First-principles data

Formula  Case  Method  Remark  Bader charge of the adsorbed In atom [e]  Bader charge of the adsorbed Cl atom [e]
clean InP(110) slab  reaction InCl(g) → InCl* (adsorption of a growth species), lateral cell size 1.47 nm²  r2SCAN+rVV10  charges from the smooth valence density  0.63  -0.65